At the rev-vdW-DF2//r2SCAN+rVV10 level, Ge(100)-(2×1) with one OH and one H on each dimer (OH all on the same side of the row) and adsorbed SiH2I2 (adsorbed without dissociation, 0.78/nm²) (remark: not checked against measurements; at best metastable, as a reacted form is lower in r2SCAN+rVV10) shows an adsorption energy (negative if bound) of -0.62 eV.
According to LAK on r2SCAN geometries, an In atom (bonded to 4 O; 3.60 Å from the defect) at interstitial H (charge -1; as H on metal; nearest metals Ga at 1.6 Å, Ga at 1.8 Å, Ga at 2.8 Å, In at 3.0 Å and Ga at 3.2 Å) in amorphous In-Ga-Zn-O (In:Ga:Zn = 1:2:1) (remark: such values missed their lab check, which had only other elements; a learned potential made the glass; usually not the lowest form at this charge) has a C_Q(¹¹⁵In) of -210 MHz.
According to r2SCAN+rVV10//rev-vdW-DF2, the reaction SiH3CH3* → CH3* + SiH3* on Si-terminated NiSi2(111) precovered with 5.2 CH3 per nm² (cell cross-section 1.15 nm^2) (remark: not checked against measurements) has a ΔE_rxn (species adsorbed separately) of -0.57 eV.
At the HSE06 level, Ba on Zr's site in monoclinic ZrO2 in P21/c (charge -1, spin 1/2, about C1 symmetry, nucleus: Zr with 7 O at 2.02 to 2.35 Å, 2.14 Å from the atom with the most spin) (remark: this charge is never the stable one; the isotropic part is numerically unsure by about 3 MHz; the isotropic part lacks core polarization) shows a smallest-magnitude principal value of the ⁹¹Zr hyperfine tensor of 2.59 MHz, a ⁹¹Zr principal hyperfine coupling constant of intermediate magnitude of 2.64 MHz and a ⁹¹Zr hyperfine interaction tensor eigenvalue of greatest magnitude of -4.05 MHz.
According to r2SCAN+rVV10 with HSE06 band edges, Ti in an interstitial position in ordered Mg0.5Zn0.5Se in P-4m2 (atomically ordered alloy) (remark: a lower state may be missing; less sure for a partly filled d or f shell; an unsure finite-size correction; a charge may not be stable; the host's gap may be too narrow) has a charge-state transition level (3+/2+) referenced to the VBM of 0.40 eV and a charge-state transition level (3+/2+) under the CBM of 2.54 eV.
According to r²SCAN, a defect pair of a C interstitial and a Sn substitutional in diamond (carbon) (charge -1, Cs symmetry, local vibrational mode: the 4th highest of 5 found about its light atoms, mostly of atoms other than the defect's C) (remark: the defect has a further local mode, which wasn't calculated) has a modal kinetic energy fraction (one C at 1.32 Å from the defect C) of 0.40, a largest single-atom fractional contribution to the kinetic energy of the mode among 3 nearby carbon atoms of 0.26, a normalized kinetic energy distribution (KED) weight of the C atom contributing 2nd most to the mode out of 3 nearby of 0.14, a modal kinetic energy fraction (one C at 1.39 Å from the defect C) of 0.07 and a mode kinetic energy fraction on the 3rd-largest contributor of 3 nearby C atoms of 0.05.
At the HSE06 level, Zn on Si's site next to interstitial Co in diamond cubic Si in Fd-3m (charge -1, spin 1, about C3v symmetry, nucleus: Si with 3 Si at 2.34 Å, 1 Zn at 2.43 Å and 1 Co at 2.65 Å, 2.65 Å from the atom with the most spin, mean of 3 alike) shows a Voronoi spin population of the atom of 0.007 electrons, a PAW-sphere s spin population of the atom of 0.004 electrons and an atomic d spin population ρd (PAW sphere) of 0.001 electrons.
At the TASK on r2SCAN+rVV10 geometries level, 2H-WSe2 (space group P63/mmc) with Cl replacing 2.08% of the Se atoms (6.7×10²⁰ cm⁻³) (layered bulk crystal, periodic neutral dopants, pristine r2SCAN+rVV10 cell, no SOC) (remark: not checked against measurements) shows a magnetic moment per dopant atom of 0.36 Bohr magnetons, an atom-resolved magnetic moment M(Cl) of 0.01 Bohr magnetons and a magnetization on the sites adjacent to Cl of 0.27 Bohr magnetons.
At the HSE06 (relaxed in HSE06) + transition-state theory with r2SCAN prefactors level, the V_O+H complex in a-InTaO with In:Ta = 5:1 (site-averaged) (remark: a learned potential made the glass; not checked against measurements; in r2SCAN it would probably ionise first at some sites) shows an order of magnitude (log10) of the per-second rate of the lowest-barrier hop from H on metal to hydroxyl at 100 °C, charge +1 of -2.2, an order of magnitude (log10) of the per-second rate of the lowest-barrier hop from H on metal to hydroxyl at 250 °C, charge +1 of 2.2 and an order of magnitude (log10) of the per-second rate of the lowest-barrier hop from H on metal to hydroxyl at 400 °C, charge +1 of 4.6.
At the LDA level, KTaO3 (perovskite, 8 f.u. cell, 1 Na in place of K) (under stress-free conditions) (remark: not checked against measurements) shows an E − 0.875 E(perovskite KTaO3) − 0.125 E(perovskite NaTaO3) of 20.9 meV per formula unit.
According to ωB97M-V/SMD//B3LYP-D4 with no outer waters, Zr(C3H4O3)(H2O)6²⁺ (aq) (square antiprismatic, singlet, ligand bound by 1 alcohol O and 1 carboxyl O; ligand, in any protonation state: L-lactate) has an orbital energy of the HOMO of -10.052 eV, an E_LUMO (possibly a diffuse state) of 0.348 eV, an implicit solvation energy of -1034.4 kJ mol⁻¹ and a μ (center-of-mass origin) of 25.22 D.
According to HSE06, Ta replacing Zn in ordered ZnSe0.25S0.75 in P-43m (atomically ordered alloy) (remark: spin-orbit coupling matters here, and is left out; less sure for a partly filled d or f shell; a charge may not be stable; the host's gap may be too narrow) has a charge-state transition level (+/0) referenced to the VBM of 2.73 eV, a charge-state transition level (+/0) under the CBM of 0.31 eV, a charge-state transition level (0/−) referenced to the VBM of 2.93 eV and a charge-state transition level (0/−) under the CBM of 0.11 eV.